Tl$_2$GeSe$_3$ (space group No. 2)
functional: r2SCAN+rVV10
CBM effective mass: 0.55 m_e

La4Pt2Ag5 (space group P2/m)
functional: DFT-r2SCAN
shear modulus G: 17.7 GPa
Young's modulus of elasticity: 48.7 GPa
Poisson's ratio (μ): 0.37
density ρ: 8.93 g/cm3
inverse volume compressibility: 64.0 GPa
A^U: 0.83

NaIn$_3$S$_5$ (space group No. 55)
functional: DFT-r2SCAN
m$_e$*[010]: 0.21 m_e
effective electron mass in the a direction: 0.22 m_e
electron effective mass along [001]: 0.26 m_e

TiSnO4 (space group I41md)
functional: DFT-r2SCAN
CBM effective mass: 1.10 m_e